According to r2SCAN meta-GGA, Sc2CF2 (space group R-3m) has an ion-clamped dielectric constant (r²SCAN) of 6.25. According to r2SCAN meta-GGA, tricobalt tellurate (Co3TeO6) (space group R3, rhombohedral) has a formation enthalpy of -1.1 eV/atom. According to HSE06 hybrid DFT, LiScPN3 (space group Cc, monoclinic) has a computed band-gap energy of 3.4 eV. At the HSE06 hybrid DFT level, Ca2La2N3I (space group R-3m) shows a formation enthalpy of -1.3 eV/atom. According to HSE06 hybrid DFT, CsCu3S2 (space group P-3m1, trigonal) has a computed min. direct gap of 3.18 eV, a density of 3.71 g/cc and an E_hull (compound itself excluded from the hull) of -65 meV atom⁻¹. At the r²SCAN+U level, Ag3Co2F7 (space group P1, triclinic) shows a density of 6.12 g/cc and an E_hull (compound itself excluded from the hull) of 17 meV atom⁻¹. At the r²SCAN+rVV10 level, cesium selenide (Cs2Se) (space group P42/mnm, tetragonal) shows a formation enthalpy of -1.2 eV/atom. At the r2SCAN meta-GGA level, chromium vanadate-III shows a computed min. direct gap of 2.20 eV.